Simulation summary

compound  space group  case  theory  remark  result
TiV2NiSi2  R-3m  -  r2SCAN meta-GGA  -  formation enthalpy -0.07 eV atom⁻¹
AuSb2S2  P21/m  sheet, 1 layer  HISS  doubtful: the k-mesh, or the interpolation on it, may be too coarse  DOS near EF (about ±0.2 eV) 0.128 states/eV per atom
PdTa(100)  P4/nmm, no. 129  slab thickness = 9.8 Å  WC  -  vacuum work function 3.79 eV
L12 FeNi₃(311)  Pm3̄m, no. 221  slab thickness = 6.3 Å  r2SCAN meta-GGA  -  vacuum work function 4.40 eV
Zr₄Mg₂CN  P3̄m1, no. 164  neutral native magnesium interstitial (Mgᵢ), 32-atom simulation cell, with respect to the elemental phases  DFT-LDA  doubtful: it includes the strain energy of another functional's geometry  E_f 1.06 eV
Ag4Zn5Al  P4/mmm  (110) surface, 5.9 Å film  DFT (PBEsol)  doubtful  DOS near EF (about ±0.2 eV) 0.351 states/eV per atom
Co₂Sc₂Si(100)  C2/c, no. 15  slab thickness = 12.7 Å  DFT-LDA  -  vacuum work function 3.84 eV
perovskite yttrium scandate  -  lutetium on the scandium site (LuSc), 1 of 8 replaced  r2SCAN meta-GGA  -  unit-cell parameter a 5.732 Å; lattice parameter b 7.957 Å; lattice constant c 5.439 Å; doped-site bond distance d_avg, averaged over the 6 nearest neighbours 2.176 Å; ΔV/V (per-atom volumes) 1.257 %
FeZr₆Si₂  P31m, no. 157  -  r2SCAN meta-GGA  -  DOS near EF (about ±0.4 eV) 1.008 states/eV per atom
BiMnMg₁₄  P6̄m2, no. 187  neutral native manganese interstitial (Mnᵢ), 32-atom simulation cell, with respect to the elemental phases  r2SCAN meta-GGA  -  E_f 2.36 eV
In₄Ag₅  P1̄, no. 2  -  optPBE-vdW  doubtful: it includes the strain energy of another functional's geometry  formation enthalpy 0.04 eV atom⁻¹
Cu₂Ni₅La₅  C2/m, no. 12  strontium on the lanthanum site (SrLa) (11-fold site), 1 of 15 replaced  r2SCAN meta-GGA  -  unit-cell parameter a 14.44 Å; lattice parameter b 3.904 Å; lattice constant c 11.28 Å; doped-site bond distance d_avg, averaged over the 11 nearest neighbours 3.154 Å; ΔV/V (per-atom volumes) 0.340 %
ScHfZn2  Fm-3m  (110) surface, 9.3 Å film  DFT-LDA  -  DOS near EF (about ±0.2 eV) 1.026 states/eV per atom
AlCu₂Pt  C2/m, no. 12  -  SG4  doubtful: it includes the strain energy of another functional's geometry  formation enthalpy -0.42 eV atom⁻¹
Pu₂SeS  P4/mmm, no. 123  -  DFT (PBEsol)  -  density 11.04 g/cm^3; mean nearest-neighbour distance 2.825 Å; average distance between Se and its 6 nearest neighbours 2.825 Å; average distance between S and its 6 nearest neighbours 2.825 Å
CdZnCu₂Pt₄Sc₈  P2/m, no. 10  -  DFT (PBEsol)  -  average volume per atom 17.6 Å3/atom